DFT results

We ran GGA-PBEsol on nitratine (sodium nitrate) (R3̄c, #167) (uniaxial strain ε = +1% along [112̄0]) and found that its strain energy Es is 0.087 meV/atom and its σ_uniaxial (tensile > 0) is 0.395 GPa.
We ran GGA-PBEsol on Cu₂GaAlO₄ (P3̄m1, #164) (ε_biax = +1.2% in the (101̄0) plane) and found that its length of lattice vector c is 11.48 angstrom, its ρ is 5.655 g/cm³, its mean nearest-neighbour (NN) spacing is 1.886 angstrom, its shortest Ga–X distance (X in the first shell) is 1.971 angstrom, its longest Ga–neighbour distance in the first coordination sphere is 1.988 angstrom and its εzz (z normal to the (101̄0) plane) is -0.806 %.
When PbSnO₂ (P4/nmm, #129) (ε_biax = -0.8% in the (001) plane) is calculated with PBE+D3(BJ), the unit-cell parameter a is 3.900 angstrom, the length of lattice vector c is 9.919 angstrom, the ρ is 7.878 g/cm³, the mean nearest-neighbour (NN) spacing is 2.286 angstrom, the shortest Pb–X distance (X in the first shell) is 2.310 angstrom and the longest Pb–neighbour distance in the first coordination sphere is 2.310 angstrom.
When Pb₃Ga₈ (Immm, #71) is calculated with GGA-PBEsol, the average DOS within approximately ±0.4 eV of the Fermi level is 0.390 states/eV per atom.
We ran GGA-PBE on CoPt₃Si₈ (Cmmm, #65) and found that its average DOS within approximately ±0.4 eV of the Fermi level is 0.203 states/eV per atom.
We ran GGA-PBEsol on Li3Ag (Fm-3m) (+1.6% biaxial strain in the (001) plane) and found that its average DOS within approximately ±0.2 eV of the Fermi level is 0.371 states/eV per atom, its mean carrier speed at the Fermi energy is 7.576 10⁵ m/s, its strain energy Es is 0.365 meV/atom and its mean in-plane stress (negative in compression) is 0.235 GPa.
When BeCdNF (P3m1) (at 5 GPa) is calculated with GGA-PBEsol, the unit-cell parameter a is 3.371 angstrom, the length of lattice vector c is 5.329 angstrom, the ρ is 4.890 g/cm³ and the mean nearest-neighbour (NN) spacing is 1.788 angstrom.
We ran HSE06@PBE on SiGeP₂O (P2₁, #4) and found that its calculated Eg^dir is 2.204 eV.
When Zr₃TiSi₄ (Pm, #6) is calculated with r2SCAN meta-GGA, the unit-cell parameter a is 5.248 angstrom, the b lattice parameter is 3.754 angstrom, the length of lattice vector c is 6.899 angstrom, the ρ is 5.301 g/cm³, the mean nearest-neighbour (NN) spacing is 2.571 angstrom and the conventional unit-cell parameter β is 90.56 degrees.
We ran PBE0@PBE on In2AlP2Sb (Imm2) (+2% uniaxial strain along [001], other dimensions held) and found that its calculated E_gap is 1.44 eV.
We ran r2SCAN meta-GGA on YScN₂ (C2/m, #12) (remark: doubtful: it includes the strain energy of another functional's geometry) and found that its ΔEf is -2.06 eV/atom.
We ran MACE-MPA-0+D3(BJ) (machine-learned potential) on Zn₂Ta₂O₇ (Fd3̄m, #227) and found that its average volume per atom is 12.3 Å³ per atom.
We ran GGA-PBE on Fe₂PtNi (P3m1, #156) (remark: doubtful) and found that its c-axis Drude plasma frequency is 4.271 eV.
When MoFeP₂ (P3̄m1, #164) is calculated with GGA-PBE, the ρ is 6.716 g/cm³, the mean nearest-neighbour (NN) spacing is 2.313 angstrom, the unit-cell parameter a is 3.271 angstrom, the length of lattice vector c is 5.705 angstrom and the mean distance d_avg of the 6 nearest atoms from the Fe site is 2.256 angstrom.
When W2SSe3 (P-3m1) is calculated with PBE+D3(BJ) (remark: without LO-TO splitting), the top zone-centre optical mode is 413 cm⁻¹.
We ran SevenNet-l3i5 (machine-learned potential) on Hf₂GeSiO₈ (I4̄, #82) and found that its bulk modulus B0 is 226 GPa.